First-principles data

## bcc Mo Σ3 (112)[1-10] symmetric tilt grain boundary containing Ta solute, one solute per 0.73 nm² of boundary area
r²SCAN results
remark: only its sign was checked against measurements
Rice-Wang change in the work of separation per solute atom (negative if embrittling) (solute left where the cleavage finds it): 0.21 eV
change in the work of separation per area (solute left where the cleavage finds it): 0.05 J/m²